Computed values

[MS-B86bl] cubic Nb3S in Pm-3n, #223: volume = 16.0 Å³ per atom
[MACE-MPA-0 (machine-learned potential)] trigonal Mg6MnAs2 in P3, #143: shear modulus (Hill average) = 13.11 GPa, Young's modulus (Hill average) = 35.88 GPa, highest zone-centre vibration of the computed cell = 271.1 cm⁻¹, energy relative to the P-62m order with 50% unlike pairs = 25.10 meV/atom, Poisson's ratio (Hill average) = 0.369, longitudinal speed of sound in a polycrystal = 4.471 km/s
[DFT (r2SCAN)] triclinic Rb2Hg3Pb2S8 in P-1, #2: volume = 29.8 Å³ per atom
[TM] orthorhombic Nb3WPt8 in Immm, #71 (remark: doubtful: it includes the strain energy of another functional's geometry): formation energy = -0.53 eV per atom
[SCAN] orthorhombic lead metagermanate in Pmmn, #59: mean electron effective mass = 0.42 electron masses
[SevenNet-l3i5+D3(BJ) (machine-learned potential)] triclinic C26H17I2NO4 in P-1, #2: lowest optical phonon at the zone centre (negative if imaginary) = 20.39 cm⁻¹
[PET-OMat-S (machine-learned potential)] trigonal CaLaPd2As2 in P-3m1, #164: bulk modulus = 75 GPa
[EAM (force field)] Co5Pt2Ni in R3m: shear modulus (Hill average) = 57.21 GPa, Young's modulus (Hill average) = 155.6 GPa, elastic constant C11 = 281.7 GPa, elastic constant C12 = 149.7 GPa, elastic constant C13 = 127.9 GPa, elastic constant C33 = 293.8 GPa
[PET-OMAD-S (machine-learned potential)] monoclinic palladium monosilicide in C2/m, #12: shear modulus (Hill average) = 32.69 GPa, Young's modulus (Hill average) = 91.60 GPa, Poisson's ratio (Hill average) = 0.401, longitudinal speed of sound in a polycrystal = 5.143 km/s, transverse speed of sound in a polycrystal = 2.091 km/s, elastic Debye temperature = 286.2 K
[hybrid DFT (HSE06)] rhombohedral ordered KTa0.5Nb0.5O3 in R3m, #160: mean electron effective mass = 0.60 electron masses
[DFT (r2SCAN)] tetragonal ordered InSb0.2As0.8 in I4/mmm, #139, at 2 gigapascals: density of states within about 0.2 eV of the Fermi level = 0.490 states/eV per atom
[DFT (PBEsol)] cubic LiTiRhGe in F-43m, #216: bulk modulus = 157 GPa
[DFT (r2SCAN)] CuCr5Se8 in F-43m, -2.4% biaxial strain in the (001) plane: density = 5.608 g/cm³, mean distance to the nearest neighbour = 2.433 Å, shortest distance from Cr to its first shell of neighbours = 2.424 Å, longest distance from Cr to its first shell of neighbours = 2.555 Å, strain normal to the (001) plane = 3.015 %
[DFT (r2SCAN)] InGa2B2P5 in R3m: hole mass (harmonic mean over directions) = 0.330 m_e
[SevenNet-l3i5 (machine-learned potential)] hexagonal LaAuGe in P6_3mc, #186: formation energy = -0.89 eV per atom
[SOGGA] cubic TaRuCoGa in F-43m, #216: density of states within about 0.4 eV of the Fermi level = 0.593 states/eV per atom, spin polarisation near the Fermi level = 39.79 %, largest spin moment on one atom = 0.800 μB